Calculated properties

Calculations on the complex formed by a substitutional S impurity at the C site and antisite Si on the C sublattice in 4H-SiC (4H polytype, 0 charge state, C1 symmetry) with r²SCAN yield a mean Si–Si distance (defect Si to 4 neighbours) of 2.145 Å and a net spin magnetic moment of 0 μB.